Compound, Functional, Valence offset (film less substrate) [eV], Conduction offset (film less substrate) [eV]
"Fm-3m SrCl2(111) on P-3m1 HfS2(0001), fit 2", r2SCAN+rVV10 with HSE06 band edges, -1.27, 3.53